DFT results

Within DFT-HSE06, FeBr2·4H2O (#14) is found to have a max abs(m) in Fe atomic spheres of 3.47 Bohr magnetons.
C26H34Cl2N6O4 (#2) was studied in DFT-HSE06, where its calculated E_g (direct) equals 4.00 eV and its calculated E_g^SOC equals 4.00 eV.
Within DFT-r2SCAN, AsCr2Pd8 (#71) is found to have a DOS(E_F) of 0.61 per eV per atom.
Pd3ScZr2 (#123) was studied in DFT-r2SCAN, where its plasma frequency equals 5.03 eV, its Fermi velocity v_F (rms) equals 4.64 ×10⁵ m/s, its λ × ρ_0 equals 9.68 ×10⁻¹⁶ Ω m², its minimum plasma frequency equals 4.05 eV, its ħω_p (max) equals 5.46 eV and its ρλ along the most favorable axis equals 8.27 ×10⁻¹⁶ Ω m².
C10H4I2O3 (#2) was studied in r2SCAN+rVV10, where its mean C Bader volume equals 8.9 Å3, its mean H Bader volume equals 6.1 Å3, its mean O Bader volume equals 16.6 Å3 and its mean I Bader volume equals 43.2 Å3.
Within DFT-r2SCAN, Lu5In3 (P63/mcm) is found to have a lutetium 5d occupation number per atom of 2.0, a centre of gravity of the occupied Lu 5d states with respect to the Fermi energy of -1.53 eV, a lutetium 4f occupation number per atom of 14, a centre of gravity of the occupied Lu 4f states with respect to the Fermi energy of -5.13 eV, an indium 5s occupation number per atom of 1.1 and a centre of gravity of the occupied In 5s states with respect to the Fermi energy of -5.58 eV.
BiCoF6Tl (#143) was studied in r2SCAN+U shifted to the HSE06 gap, where its n(0) equals 1.70, its ion-clamped dielectric constant equals 2.91, its optical constant n at 589 nm equals 1.73, its double refraction at long wavelengths equals 0.043, its birefringence at a wavelength of 589 nm equals 0.046 and its reciprocal dispersive power equals 36.
Within r2SCAN+rVV10 shifted to the HSE06 gap, Br5InSn2 (#140) is found to have a photon energy hν at the 1 per micron onset of direct absorption of 3.08 eV, a calculated excess of the optical onset over the energy gap of 0.27 eV, a photon energy hν at the 10 per micron onset of direct absorption of 3.19 eV, an α_dir(589 nm) of 0.00 per μm and a photovoltaic efficiency limit of a 0.5 μm film from direct optical transitions of 3.4 %.
BaPt5Si2 (#71) was studied in DFT-r2SCAN, where its average Ba Bader charge equals 1.31 e, its average Pt Bader charge equals -0.77 e and its average Si Bader charge equals 1.27 e.
Within DFT-r2SCAN, Cd3Nb (#221) is found to have a mean Nb Bader volume of 18.1 Å3 and a mean Cd Bader volume of 19.9 Å3.
Within r2SCAN+rVV10, AuI4K (#14) is found to have an effective mass of electrons along the crystallographic b axis of 0.30 m_0, an electron effective mass at 15° from [10−1] of 0.47 m_0 and an electron effective mass at 7° from [101] of 0.54 m_0.
BiP3S2Y6 (#12) was studied in DFT-r2SCAN, where its partial DOS of Y 4d states at E_F per eV and Y atom equals 0.46, its partial DOS of Bi 6s states at E_F per eV and Bi atom equals 0.002, its partial DOS of Bi 6p states at E_F per eV and Bi atom equals 0.14, its partial DOS of P 3p states at E_F per eV and P atom equals 0.068 and its partial DOS of S 3p states at E_F per eV and S atom equals 0.063.
Ba2Pt4Sn3Ge (P-4m2) was studied in DFT-r2SCAN, where its Ge quadrupolar coupling constant C_Q (absolute value) equals 32.8 MHz and its highest nuclear quadrupole resonance frequency of germanium equals 5.47 MHz.
Within DFT-r2SCAN, Ga2MnSc8 (#71) is found to have a main component V_zz of the EFG tensor at Mn of -1.45 ×10²¹ V/m², a Mn quadrupolar asymmetry parameter η_Q of 0.25, a Mn quadrupolar coupling constant C_Q (absolute value) of 11.5 MHz, a highest nuclear quadrupole resonance frequency of manganese of 3.42 MHz, a main component V_zz of the EFG tensor at Ga of 4.01 ×10²¹ V/m² and a Ga quadrupolar asymmetry parameter η_Q of 0.92.
Ca2CuGa3Zn4 (#115) was studied in DFT-r2SCAN, where its unscreened Drude plasma frequency ħω_p equals 5.89 eV, its smallest principal value of unscreened ħω_p equals 5.38 eV, its lowest volume plasmon energy E_p equals 12.89 eV, its plasmonic quality factor −ε_1/ε_2 at 633 nm equals 0.50, its α_s (opaque sample) equals 32 % and its VLT (10 nm film) equals 30 %.
filled skutterudite P12Ru4Tb was studied in DFT-r2SCAN, where its L* (CIELAB colour) equals 72, its redness (a*) equals 1, its colour coordinate b* equals 1 and its chroma C* equals 1.
Ge2La3Sc (#71) was studied in DFT-r2SCAN, where its mean La Bader volume equals 27.2 Å3, its mean Sc Bader volume equals 17.1 Å3 and its mean Ge Bader volume equals 35.9 Å3.
Within DFT-r2SCAN, HfSi (#63) is found to have an elastic constant C44 of 84.8 GPa, an elastic constant C55 of 164 GPa and an elastic constant C66 of 92.2 GPa.
Mn4ScW (#216) was studied in DFT-r2SCAN (remark: metallic, and in good metals electrons carry most of the heat), where its B/G equals 1.26, its longitudinal wave speed c_L equals 4.77 km s⁻¹, its shear wave velocity equals 2.96 km s⁻¹, its v_m equals 3.26 km s⁻¹, its θ_Debye equals 396 K and its minimum lattice contribution to the thermal conductivity equals 0.99 W/m·K.
Within DFT-r2SCAN, Tl3WO7 (Cmcm) is found to have a thallium 6s occupation number per atom of 1.0, a centre of gravity of the occupied Tl 6s states with respect to the Fermi energy of -6.12 eV, a thallium 6p occupation number per atom of 0.7, a centre of gravity of the occupied Tl 6p states with respect to the Fermi energy of -4.55 eV, a tungsten 5d occupation number per atom of 3.0 and a centre of gravity of the occupied W 5d states with respect to the Fermi energy of -6.14 eV.
CsAmCl6 (R-3m) was studied in r2SCAN+rVV10, where its in-plane (ab) electron effective mass equals 3.4 m_0 and its effective electron mass in the c direction equals 1.6 m_0.
Sc4Ni2Zn (R-3m) was studied in DFT-r2SCAN, where its E_form equals -0.32 eV atom⁻¹.
Within DFT-r2SCAN, Sm3Tl5 (#63) is found to have an average Sm Bader charge of 1.41 e and an average Tl Bader charge of -0.85 e.
Sc4RhIr2Ga (R-3m) was studied in DFT-r2SCAN, where its ratio of absorption cross-section to particle volume for a small sphere suspended in water at wavelengths of 400 to 700 nm equals 21 μm²/μm³ and its ratio of absorption cross-section to particle volume for a small sphere suspended in water at wavelengths of 700 to 1350 nm equals 5.5 μm²/μm³.